At the r²SCAN level, the (10$\bar{1}$0) face of Ti$_6$Sn$_2$O (P$\bar{3}$m1, No. 164) (terminated by TiSn over 2 Ti) shows a direction-averaged surface stress (tensile positive) of 2.2 N/m.

At the r²SCAN+rVV10 level, the (1 1 0) face of MgCd$_4$S$_5$ (I$\bar{4}$, No. 82) (terminated by a half layer of S over Cd, S and Cd, from the bulk band edges) shows an EA of 5.01 eV.

According to r²SCAN, the (1 1 0) face of BaAuGa (P2$_1$3, No. 198) (terminated by Ba over BaAuGa) has a vacuum work function of 2.33 eV.

According to HSE, a Ho atom occupying a Ge lattice site in GeS2 (I-42d) (remark: 4f levels left out) has a (+3/-1) thermodynamic transition level above the valence band edge of 1.02 eV and a (+3/-1) thermodynamic transition level below the conduction band edge of 2.68 eV.

At the DD-RSH-CAM level, $\mathrm{Zr_{La}}$ in LaCuHf$_2$N$_4$ (Cmcm, No. 63) (remark: further charges may be stable) shows a (+1/0) thermodynamic transition level above the valence band edge of 1.02 eV and a (+1/0) thermodynamic transition level below the conduction band edge of 0.00 eV.

At the r²SCAN level, the (10$\bar{1}$0) face of Cu$_2$Al$_3$ (P$\bar{3}$m1, No. 164) (terminated by Al over CuAl and, on the other side, terminated by CuAl over CuAl) shows an averaged surface energy E$_{surf}$ of 1.37 J m⁻² and an isotropic part of the mean tensile surface stress of 1.8 N/m.

At the r²SCAN with HSE06 band edges level, $\mathrm{Ca_{i}}$ in CaFe2O4-type CaCo$_2$O$_4$ (remark: further charges may be stable) shows a number of singly occupied orbitals in the +2 charge state of 0.00, a number of singly occupied orbitals in the +1 charge state of 1 and a number of singly occupied orbitals in the 0 charge state of 0.00.

At the r²SCAN with HSE06 band edges level, $\mathrm{Cd_{Si}}$ in quartz (SiO$_2$) (P3$_2$21, No. 154) (optimal growth conditions for forming the defect) (remark: further charges may be stable) shows a ΔH$_f$ (E$_F$ = E$_{VBM}$ + E$_g$/2) of 3.76 eV.

At the PBE0 level, Hf on Al's site next to S on N's site in wurtzite AlN (P63mc) shows a (+2/+1) thermodynamic transition level above the valence band edge of 4.19 eV and a (+1/0) thermodynamic transition level above the valence band edge of 5.00 eV.

At the DD-RSH-CAM level, $\mathrm{v_{O}}$ in double perovskite Ca$_2$ScSbO$_6$ (4e site (0.36, 0.21, 0.05)) (remark: further charges may be stable) shows a (+2/+1) thermodynamic transition level above the valence band edge of 3.98 eV, a (+2/+1) thermodynamic transition level below the conduction band edge of 3.50 eV, a (+1/0) thermodynamic transition level above the valence band edge of 4.04 eV and a (+1/0) thermodynamic transition level below the conduction band edge of 3.45 eV.

According to r²SCAN+rVV10 with HSE06 band edges, $\mathrm{Li_{i}}$ in V$_2$O$_5$ (Pnma, No. 62) (Δμ from equilibrium with the host's decomposition products) (remark: further charges may be stable) has a formation energy at the VBM for charge state +1 of -2.43 eV and a formation energy at the VBM for charge state 0 of 0.65 eV.

According to r²SCAN with HSE06 band edges, Tm on Sr's site in Sr5Ti2N6 (C2/c) (site 8f at 0.16 0.38 0.72) (remark: further charges may be stable) has an unpaired electron count excluding 4f shells at charge +1 of 0.00 and an unpaired electron count excluding 4f shells at charge 0 of 1.

At the r²SCAN level, the (1 1 0) face of Pd$_3$Zn$_5$ (Cmmm, No. 65) (terminated by Pd over Zn) shows a vacuum work function of 4.39 eV.

According to r²SCAN, the (0 0 1) face of wittichenite (BiCu$_3$S$_3$) (terminated by Cu over S, from the bulk band edges) has an E$_{vac}$ − E$_{VBM}$ of 5.21 eV. Measurements on BiCu3S3 (P212121) find an ionisation energy of 4.98 eV (XPS).

At the r²SCAN+rVV10 level, the (11-20) surface of SnGe7Te8 (R3m) (ending in half a plane of Ge4Te4 over SnGe3Te4) shows a direction-averaged surface stress (tensile positive) of 0.2 N/m.

According to r²SCAN, the (1 1 0) face of BaInNbO$_5$ (C2/c, No. 15) (terminated by O over Ba) has a direction-averaged surface stress (tensile positive) of 0.0 N/m.

According to r²SCAN, the (10$\bar{1}$4) face of GaAlF$_6$ (R$\bar{3}$, No. 148) (terminated by 2 F over GaAlF$_2$) has a theoretical energy gap at the surface of 5.39 eV.

According to r²SCAN, the (1 1 2) face of TmCoGa$_5$ (P4/mmm, No. 123) (terminated by 2 Ga over TmCoGa) has an E$_{surf}$ of 1.26 J m⁻².

At the r²SCAN level, the (1 1 1) face of β-W (terminated by W over 3 W) shows a vacuum work function of 4.23 eV. Measurements on W (bcc, Im-3m) find a work function of 4.41 eV ((111) face).

According to r²SCAN+U, the (0 1 1) face of FeAlF$_5$ (Immm, No. 71) (terminated by F over AlF, from the bulk band edges) has an E$_{vac}$ − E$_{VBM}$ of 9.80 eV.

According to r²SCAN, the (1 0 0) face of La$_3$Ni$_4$Ge$_4$ (Immm, No. 71) (terminated by La$_3$Ni$_4$Ge$_4$ over La$_3$Ni$_4$Ge$_4$) has an E$_{surf}$ of 1.35 J m⁻².

According to r²SCAN, the (0 1 0) face of Ca$_2$HfS$_4$ (Cmmm, No. 65) (terminated by a half layer of HfS$_2$ over S, from the bulk band edges) has an E$_{vac}$ − E$_{VBM}$ of 6.33 eV.

According to r²SCAN, the (1 0 1) face of Cs$_2$CrO$_4$ (Pnma, No. 62) (terminated by 2 O over Cs) has a theoretical energy gap at the surface of 2.74 eV.

At the r²SCAN level, a disordered solid solution of CuB0.75Ga0.25Se2 (I-42d) shows a formation energy per atom of -0.26 eV atom⁻¹.